Computed values

At the rev-vdW-DF2 level, v_Ir (q = 0) (next to 10 Ir and 2 V) in VIr₈ (I4/mmm) (27-atom cell, V-rich growth conditions) (remark: doubtful: it includes the strain energy of another functional's geometry) shows a ΔEf of 2.4 eV.
According to r2SCAN, a thin film exposing the (111) face of EuPd₃ (≈7 Å thick, Eu → Y substitution at the outermost Eu sites) has a total magnetic moment per atom of 0.5 μB per atom.
According to PBEsol, the WPd₃ (100) surface (I4/mmm) (5.8 Å thick film) has an E_vac − EF of 4.9 eV.
According to r2SCAN, MgZnGeSi₂O₈ (Cm) has a mixing energy relative to Zn₂GeSi₂O₈ and Mg₂GeSi₂O₈ in the C2/m structure of 0.381 meV/atom.
According to HSE12, the HfCrAl₄ (001) surface (Pmma) (19.7 Å thick film) (remark: doubtful: it includes the strain energy of another functional's geometry) has a γ_surf of 0.7 J/m².
At the HSEsol level, UCr₆P₄ (P6̄m2) shows a near-Fermi-level density of states (DOS, window half-width ≈ 0.4 eV) of 0.718 states/eV per atom.
At the BEEF-vdW level, the CoVO₄ (100) surface (C2/m) (11.0 Å thick film) shows a computed band gap of 0.3 eV.
According to LDA, V_Ga (q = 0) in a sheet of RhGaSe₃ (20 atoms/cell) has an E_vac − E_CBM of 5.6 eV.
According to WC, Pt_Si in Bi₂Si₃O₉ (P6₃/m) (1 out of 6) (remark: doubtful) has a computed width of the largest electronic gap close to EF of 1.180 eV.
At the HSE06 level, Co_Ge in hexagonal-diamond germanium (1 out of 48) (remark: doubtful) shows an energy of substitution of 2.4 eV.
At the r2SCAN level, the (010) surface of Ag2AsSe3 (Imm2) (6.0 Å film) shows a γ_surf of 0.2 J/m².
According to r2SCAN+rVV10, V_At (q = 0) (next to 1 Mg and 2 Sn) in a sheet of MgSnAt₄ (36 atoms/cell) has a net spin magnetization integrated over the cell of 1 μB and a largest atomic spin magnetic moment of 0.234 μB.
According to TM, LaPd₄Se₂ (P4₂/mnm) has a near-Fermi-level density of states (DOS, window half-width ≈ 0.4 eV) of 0.494 states/eV per atom.
At the mBEEF level, the (100) face of Sc₂Te₃ (scandium sesquitelluride) (Fddd) (6.1 Å thick film) shows an E_vac − E_CBM of 4.6 eV.
At the optB88-vdW level, Mo_Cr in FrCrN₂ (Fd3̄m) (1 out of 8) (remark: doubtful: it includes the strain energy of another functional's geometry) shows an energy of substitution of -0.3 eV.
At the PBEsol level, Zn_Cu in V₂PdCu (P4/mmm) (1 out of 8) shows a near-Fermi-level density of states (DOS, window half-width ≈ 0.4 eV) of 1.020 states/eV per atom.